DFT results

Calculations on B substituting for C in KC [I41/acd] (1 in 16) with WC yield a M_tot per cell of 1 Bohr magnetons and a largest local spin magnetic moment μ_spin of 0.551 Bohr magnetons. With HLE17, we obtain for a neutral Va_{Ba} center in BaCu2O4 [No. 88] (28-atom supercell) a M_tot per cell of 2 Bohr magnetons and a largest local spin magnetic moment μ_spin of 0.413 Bohr magnetons. Calculations on a P_{Ti} center in ramsdellite titania [No. 62] (site fraction 1/8) with r2SCAN+D3(BJ) yield a M_tot per cell of 1 Bohr magnetons and a largest local spin magnetic moment μ_spin of 0.505 Bohr magnetons. Calculations on a P_{O} center (site 3 of 3) in Ba3La4O9 [No. 146] (site fraction 1/18) with DFT-r2SCAN yield a M_tot per cell of 1 Bohr magnetons and a largest local spin magnetic moment μ_spin of 0.624 Bohr magnetons. Calculations on a Ge_{O} center (site 7 of 9) in Ba2V3O9 [No. 4] (site fraction 1/18) with r2SCAN+rVV10 (remark: doubtful) yield a M_tot per cell of 2 Bohr magnetons and a largest local spin magnetic moment μ_spin of 1.326 Bohr magnetons. With DFT-PBEsol, we obtain for Pd substituting for Ag in Ag2ZnSnS4 [I-42m] (1 in 8) (remark: doubtful) a M_tot per cell of 0.258 Bohr magnetons and a largest local spin magnetic moment μ_spin of 0.093 Bohr magnetons. Calculations on a Ba_{La} center (7-fold site) in monoclinic lanthanum oxyorthosilicate (site fraction 1/8) with DFT-r2SCAN yield a M_tot per cell of 1 Bohr magnetons and a largest local spin magnetic moment μ_spin of 0.466 Bohr magnetons. With DFT-PBEsol, we obtain for a C_{N} center (next to 4 Sc and 2 Y) in YSc2N3 [No. 59] (2.78% C substitution) (remark: doubtful) a M_tot per cell of 0.439 Bohr magnetons and a largest local spin magnetic moment μ_spin of 0.129 Bohr magnetons. With DFT-r2SCAN, we obtain for Co substituting for Se (site 2 of 3) in ZrSe3 [P21/m] (1 in 24) (remark: doubtful: the moment doesn't fit the electron count, so bands are partly filled on this k-mesh) a M_tot per cell of 2 Bohr magnetons and a largest local spin magnetic moment μ_spin of 1.864 Bohr magnetons. Calculations on a Sb_{Si} center in Ag2ZnSiTe4 [No. 121] (site fraction 1/5) with DFT-PBEsol (remark: doubtful: the moment doesn't fit the electron count, so bands are partly filled on this k-mesh) yield a M_tot per cell of 0.686 Bohr magnetons and a largest local spin magnetic moment μ_spin of 0.062 Bohr magnetons. Calculations on a S_{Ge} center in antifluorite magnesium germanide [No. 225] (12.5% S substitution) with DFT-HSE06 (remark: doubtful) yield a M_tot per cell of 0.000 Bohr magnetons. Calculations on a neutral Va_{As} center in Ba2Mn2As2O [No. 12] (28-atom supercell) with r2SCAN+rVV10 (remark: doubtful: the moment doesn't fit the electron count, so bands are partly filled on this k-mesh) yield a M_tot per cell of 0.523 Bohr magnetons and a largest local spin magnetic moment μ_spin of 3.924 Bohr magnetons.